{"formula": "Al2Ca5Sb6", "sg": "Pbam", "xc": "HSE06 + SOC", "undoped carriers of each sign (300 K) [per cm³]": 5.9e+14, "undoped carriers of each sign (600 K) [per cm³]": 3.7e+17, "undoped carriers of each sign (900 K) [per cm³]": 4.1e+18}
{"formula": "lautite (CuAsS)", "xc": "r2SCAN + SOC", "remark": "The undoped crystal's own electrons and holes change the coefficient by 10 μV/K or more up to 10¹⁹ per cm³ at 300 K, up to 10²⁰ at 600 K and up to 10²⁰ at 900 K, and the second set's often at heavier doping and lower temperature too. Those values, of which some even have their sign reversed, hang on the overlap, and on giving electrons and holes the same relaxation time. r2SCAN can close a real gap. HSE06 gives these bands a gap of 0.57 eV", "undoped carriers of each sign (300 K) [per cm³]": 9.2e+18, "undoped carriers of each sign (600 K) [per cm³]": 3.5e+19, "undoped carriers of each sign (900 K) [per cm³]": 8e+19}
{"formula": "Ag3SbSe2S2", "sg": "C2", "xc": "HSE06 + SOC", "undoped carriers of each sign (600 K) [per cm³]": 6.4e+14, "undoped carriers of each sign (900 K) [per cm³]": 5.2e+16}
{"formula": "Bi2Ba5O2", "sg": "P4/mmm", "xc": "HSE06 + SOC", "undoped carriers of each sign (300 K) [per cm³]": 9.3e+16, "undoped carriers of each sign (600 K) [per cm³]": 1.5e+18, "undoped carriers of each sign (900 K) [per cm³]": 5.7e+18}
{"formula": "NaCl-type scandium monophosphide", "xc": "r2SCAN + SOC", "remark": "The undoped crystal's own electrons and holes change the coefficient by 10 μV/K or more up to 10²¹ per cm³ at 300 K, up to 10²¹ at 600 K and up to 10²¹ at 900 K, and the second set's often at heavier doping and lower temperature too. Those values, of which some even have their sign reversed, hang on the overlap, and on giving electrons and holes the same relaxation time. r2SCAN can close a real gap. HSE06 gives these bands no gap", "undoped carriers of each sign (300 K) [per cm³]": 7.1e+20, "undoped carriers of each sign (600 K) [per cm³]": 7.3e+20, "undoped carriers of each sign (900 K) [per cm³]": 7.7e+20}
{"formula": "Mg3Si9B36C", "sg": "R3m", "xc": "r2SCAN + SOC", "remark": "The undoped crystal's own electrons and holes change the coefficient by 10 μV/K or more up to 10¹⁸ per cm³ at 900 K, and the second set's often at heavier doping and lower temperature too. Those values hang on the gap, and on giving electrons and holes the same relaxation time. r2SCAN usually makes a gap too narrow. HSE06 gives these bands a gap of 1.64 eV", "undoped carriers of each sign (600 K) [per cm³]": 1.1e+15, "undoped carriers of each sign (900 K) [per cm³]": 1.1e+17}
{"formula": "ZnCdGe2P4", "sg": "I-4", "xc": "HSE06 + SOC", "undoped carriers of each sign (900 K) [per cm³]": 7.3e+14}
{"formula": "ordered ZnTe0.5Se0.5", "sg": "P-4m2", "xc": "HSE06 + SOC", "undoped carriers of each sign (900 K) [per cm³]": 3.1e+14}
{"formula": "CuZrSiP", "sg": "P4/nmm", "xc": "r2SCAN + SOC", "remark": "The undoped crystal's own electrons and holes change the coefficient by 10 μV/K or more up to 10²¹ per cm³ at 300 K, up to 10²¹ at 600 K and up to 10²¹ at 900 K, and the second set's often at heavier doping and lower temperature too. Those values, of which some even have their sign reversed, hang on the overlap, and on giving electrons and holes the same relaxation time. r2SCAN can close a real gap. HSE06 gives these bands no gap", "undoped carriers of each sign (300 K) [per cm³]": 6.7e+20, "undoped carriers of each sign (600 K) [per cm³]": 7.2e+20, "undoped carriers of each sign (900 K) [per cm³]": 8.1e+20}
{"formula": "BiAuNa2", "sg": "Cmcm", "xc": "r2SCAN + SOC", "remark": "The undoped crystal's own electrons and holes change the coefficient by 10 μV/K or more up to 10¹⁸ per cm³ at 300 K, up to 10¹⁹ at 600 K and up to 10²⁰ at 900 K, and the second set's often at heavier doping and lower temperature too. Those values hang on the gap, and on giving electrons and holes the same relaxation time. r2SCAN usually makes a gap too narrow. HSE06 gives these bands a gap of 0.39 eV", "undoped carriers of each sign (300 K) [per cm³]": 9.8e+16, "undoped carriers of each sign (600 K) [per cm³]": 3.9e+18, "undoped carriers of each sign (900 K) [per cm³]": 1.9e+19}
{"formula": "Ta3SnS6", "sg": "P63/mcm", "xc": "r2SCAN + SOC", "remark": "The undoped crystal's own electrons and holes change the coefficient by 10 μV/K or more up to 10²¹ per cm³ at 300 K, up to 10²¹ at 600 K and up to 10²¹ at 900 K, and the second set's often at heavier doping and lower temperature too. Those values hang on the overlap, and on giving electrons and holes the same relaxation time. r2SCAN can close a real gap. HSE06 gives these bands no gap", "undoped carriers of each sign (300 K) [per cm³]": 2.9e+21, "undoped carriers of each sign (600 K) [per cm³]": 2.9e+21, "undoped carriers of each sign (900 K) [per cm³]": 2.9e+21}
{"formula": "In4GeS3", "sg": "I4/mmm", "xc": "HSE06 + SOC", "undoped carriers of each sign (300 K) [per cm³]": 4.2e+21, "undoped carriers of each sign (600 K) [per cm³]": 4.3e+21, "undoped carriers of each sign (900 K) [per cm³]": 4.3e+21}